Calculated properties

[r2SCAN] Ba₂InO₄ (001) in I4/mmm, 13.1 Å film: density of states within about 0.2 eV of the Fermi level = 1.171 states/eV per atom
[PBEsol] Sc7Rh2Se2 in Imm2: formation energy = -1.0 eV/atom
[PBEsol] NaLiCuF6 in P312, (11-20) surface, 5.0 Å film: largest spin moment on one atom = 0.512 μB
[HSE06] Ge₃Te₄, slab model of the (001) surface, about 12 Å thick, with Se for the outermost Te: theoretical band gap = 0.0 eV
[HSEsol] CdS (11-20) in R3m, 10.3 Å film: ionization energy = 6.6 eV; vs observed: CdS (P63mc): ionisation energy 7.21 eV
[HSE06] ordered Si₀.₅Ge₀.₂₅Sn₀.₂₅ (100) in P2/m, 20.0 Å film, hydrogen-capped: ionization energy = 4.4 eV
[r2SCAN] ZrNb₂Mo (110) in P4/mmm, 6.8 Å film: surface energy = 2.1 J/m2
[r2SCAN+D3(BJ)] Sc₂Se₃ in R-3m: mean electron effective mass = 0.63 m_e
[HSE06] Ti4CN2 in P1 (remark: doubtful: it includes the strain energy of another functional's geometry): formation energy = -1.4 eV/atom
[GAM] Fr2HCl in R-3m, (11-20) surface, 14.2 Å film (remark: doubtful: it includes the strain energy of another functional's geometry): surface energy = 0.2 J/m2
[HSE06] In₅AlP₆ in Pmm2, Ge on the In site (Ge_In) (site 2 of 3), 1 in 10 (remark: doubtful: it includes the strain energy of another functional's geometry): substitution energy = 1.6 eV
[PBEsol] Pb₄SSe₂Te (11-20) in R3m, 8.7 Å film: surface energy = 0.3 J/m2